r2SCAN run on Na5Bi(P2O7)2 [P-1] finished: Bader volume averaged over Na sites = 8.8 Å³, Bader volume averaged over Bi sites = 17.8 Å³, Bader volume averaged over P sites = 2.9 Å³, Bader volume averaged over O sites = 16.4 Å³
r2SCAN run on GaCa₃Ge₃ [Imm2, orthorhombic] finished: number of 4s electrons per gallium atom in filled states = 1.2, occupied Ga 4s band center relative to the Fermi level = -7.30 eV, number of 4p electrons per gallium atom in filled states = 2.6, occupied Ga 4p band center relative to the Fermi level = -3.49 eV, number of 4s electrons per germanium atom in filled states = 1.5, occupied Ge 4s band center relative to the Fermi level = -8.87 eV
r2SCAN run on Ga₃IrMg₂ [R-3m, rhombohedral] finished: C_abs/V of a small sphere in water (400–700 nm) = 15 μm²/μm³, C_abs/V of a small sphere in water (700–1350 nm) = 4.7 μm²/μm³
r2SCAN+U shifted to the HSE06 gap run on FeTiP₂O₈ [P2₁/m, monoclinic] finished: static index of refraction (electronic only) = 1.89, clamped-ion dielectric permittivity ε(∞) = 3.56, index of refraction at 589 nm = 2.13, double refraction at long wavelengths = 0.047, birefringence Δn at 589 nm = 0.336, photon energy at which the direct absorption coefficient reaches 1 μm⁻¹ = 2.11 eV
r2SCAN+rVV10 run on Pa₂NaRb₃Te₆ [C2/m, monoclinic] finished: enthalpy of formation = -1.25 eV per atom
r2SCAN+rVV10 run on C₁₅H₁₅FN₄O₄ [P-1, triclinic] finished: density-of-states mass of conduction electrons = 2.8 m₀, CB effective density of states at room temperature = 1.2e+20 cm^-3, gap to the next-higher conduction band = 0.16 eV, hole effective mass mh* = 22 m₀, valence band DOS mass = 11 m₀, valence band effective density of states Nv at room temperature = 8.7e+20 cm^-3
r2SCAN run on AgCu₃ [P2₁/m, monoclinic] finished: unscreened Drude plasma energy = 8.75 eV, lowest of the three principal unscreened plasma energies = 8.56 eV, negative of the ratio of the real to the imaginary part of the permittivity at 633 nm = 1.7, fraction of incident sunlight absorbed by an opaque specimen = 18 %, daylight transmittance of a 10 nm film = 44 %, hyperbolic spectral bandwidth Δ(ħω) = 0.00 eV
r2SCAN run on AlAu₂Cu₆ [C2/m, monoclinic] finished: Re εr at 633 nm wavelength = -15, Im(ε) at 633 nm = 9.5
r2SCAN + spin-orbit coupling run on ZnRb₄F₆ [R-3c, rhombohedral] finished: spin-splitting energy ΔE (VB) = 0.00 meV, valence-band spin-splitting constant = 0.00 eV Å, spin splitting of the conduction band = 0.00 meV, k-linear conduction-band spin-splitting coefficient = 0.00 eV Å
r2SCAN+rVV10 run on C₈H₅ClO₃ [P2₁/c, monoclinic] finished: atomic volume = 10.2 Å^3/atom
r2SCAN+rVV10 run on Sr2GeP2 [P21/c] finished: energy offset between the first and second valence bands = 0.00 eV
r2SCAN run on Zn₃Y₂Ge [Pmm2, orthorhombic] finished: reflectivity at 450 nm = 32 %, reflectivity at 550 nm = 41 %, reflectivity at 633 nm = 50 %, reflectivity at 650 nm = 50 %
r2SCAN run on Li4GeIrO6 [C2] finished: enthalpy of formation = -1.83 eV per atom
r2SCAN+rVV10 run on PtBaSb₂ [Cmcm, orthorhombic] finished: 5d-projected local density of states at the Fermi level per eV per barium atom = 0.19, 5d-projected local density of states at the Fermi level per eV per platinum atom = 0.24, 5s-projected local density of states at the Fermi level per eV per antimony atom = 0.047, 5p-projected local density of states at the Fermi level per eV per antimony atom = 0.33
r2SCAN run on Al₃PtSc₂ [P6₃/mmc, hexagonal] finished: ρλ product along the least favorable axis = 31.4 ×10⁻¹⁶ Ω m², current spin polarisation P = 50 %
r2SCAN run on Zr₂ScBa₃O₉ [P-3m1, trigonal] finished: modulus of rigidity (G) = 85.5 GPa, modulus of elasticity = 215 GPa, Poisson's ratio ν = 0.26, calculated density = 5.85 g/cm^3, bulk modulus of elasticity = 148 GPa, universal anisotropy index (5G_V/GR + KV/KR − 6) = 0.09
r2SCAN+rVV10 run on Ga₂Te₂IBr [Cm, monoclinic] finished: unsigned quadrupole coupling constant (QCC) of Br = 314 MHz, highest NQR transition frequency for Br = 157 MHz
r2SCAN run on Ni₄FeHf [F-43m, cubic] finished: C_abs/V of a small sphere in water (400–700 nm) = 15 μm²/μm³, C_abs/V of a small sphere in water (700–1350 nm) = 2.9 μm²/μm³
r2SCAN run on CrTi₃C₂As₂ [P3m1, trigonal] finished: modulus of rigidity (G) = 107 GPa, modulus of elasticity = 264 GPa, Poisson's ratio ν = 0.24, calculated density = 5.94 g/cm^3, bulk modulus of elasticity = 166 GPa, universal anisotropy index (5G_V/GR + KV/KR − 6) = 0.55
r2SCAN run on Al₈TiSc₃ [R3m, rhombohedral] finished: ħω_p = 3.07 eV, r.m.s. Fermi speed = 3.90 ×10⁵ m/s, product of resistivity and mean free path = 21.6 ×10⁻¹⁶ Ω m², min. plasma freq. = 2.64 eV, maximum plasma energy ħω_p = 3.26 eV, ρλ along the most favorable axis = 19.2 ×10⁻¹⁶ Ω m²
r2SCAN run on CuIr₈ [I4/mmm, tetragonal] finished: atomic volume = 14.0 Å^3/atom
r2SCAN run on SrScPt2Ga [I-4m2] finished: lightness (L*) = 72, colour parameter a* = -6, yellowness (b*) = 8, chroma (C*ab) = 10
r2SCAN run on Ti5Ru6Sn [Immm] finished: 3d-projected local density of states at the Fermi level per eV per titanium atom = 0.14, 4d-projected local density of states at the Fermi level per eV per ruthenium atom = 0.047, 5s-projected local density of states at the Fermi level per eV per tin atom = 0.003, 5p-projected local density of states at the Fermi level per eV per tin atom = 0.13
r2SCAN run on GaRuNi₆ [Fmmm, orthorhombic] finished: principal EFG component Vzz at the Ru site = 2.55 ×10²¹ V/m², Ru quadrupolar asymmetry parameter ηQ = 0.61, unsigned quadrupole coupling constant (QCC) of Ru = 28.3 MHz, highest NQR transition frequency for Ru = 7.99 MHz, principal EFG component Vzz at the Ga site = -4.99 ×10²¹ V/m², Ga quadrupolar asymmetry parameter ηQ = 0.45